First-principles data

[PBE+D3(BJ)] silver copper oxide AgCuO4 (space group Imma): density of electronic states g(E) within roughly 0.4 eV on either side of the Fermi level = 0.639 states/eV per atom
[SevenNet-0 (machine-learned potential)] vanadium molybdenum hydride VMoH (space group Cm), (0 1 0) facet, 4.7 Å slab: surface energy γ = 2.53 J/m^2